Simulation summary

Compound & Space group & Case & Method & Remark & Result \\
\hline
cubic YPb$_2$BiO$_6$ & Fm-3m & - & LDA & doubtful: it includes the strain energy of another functional's geometry & energy of formation -1.81 eV/atom \\
trigonal ZrTi$_2$N$_3$ & P-3m1 & -1.5% biaxial strain parallel to (0001) & PET-MAD-S 1.6 (machine-learned potential) & - & energy relative to the unstrained cell 5.592 meV/atom; mean in-plane stress, positive in tension -5.811 GPa \\
monoclinic HfMoO$_5$ & Pm & +1.5% biaxial strain parallel to (001) & GGA-PBE & - & volume 14.3 Å³/atom \\
orthorhombic InBPSb & Pmm2 & - & GGA-PBE & - & density 5.236 g/cm³; mean distance to the nearest neighbour 2.222 Å; lattice constant a 3.245 Å; lattice constant b 4.024 Å; lattice constant c 6.760 Å; mean distance from the B site to its 4 nearest neighbours 2.168 Å \\